With HSE06, we obtain for an O vacancy holding two H (charge +1; as H2; the missing O was bonded to 1 Ga and 2 Zn; nearest metals Ga at 1.8 Å, Zn at 2.6 Å, Zn at 2.8 Å, In at 3.1 Å and Ga at 3.7 Å) in InGaZnO4 in a low-density amorphous state at 4.75 g/cm³ (remark: not checked against measurements; a learned potential made the glass; the structure isn't a minimum in HSE06) an energy relative to the mean of the two neighbouring charge states (positive if this form is never stable) of 0.99 eV.
Calculations on an O vacancy (charge +1; the missing O was bonded to 1 In, 1 Ga and 2 Zn; nearest metals In at 1.6 Å, Zn at 2.3 Å, Zn at 2.5 Å, Ga at 2.7 Å and Zn at 3.5 Å) in amorphous In-Ga-Zn oxide (In:Ga:Zn = 1:1:2) with HSE06 (remark: not checked against measurements; a learned potential made the glass) yield an energy relative to the mean of the two neighbouring charge states (positive if this form is never stable) of 1.14 eV.
Calculations on an O vacancy (charge +1; the missing O was bonded to 2 Ga and 1 Zn; nearest metals Ga at 1.8 Å, Ga at 1.9 Å, Zn at 2.2 Å, Zn at 3.6 Å and Zn at 3.7 Å) in amorphous multicomponent oxide with In, Ga and Zn cations in a mole ratio of 1:4:1 with HSE06 (remark: not checked against measurements; a learned potential made the glass) yield an energy relative to the mean of the two neighbouring charge states (positive if this form is never stable) of 1.00 eV.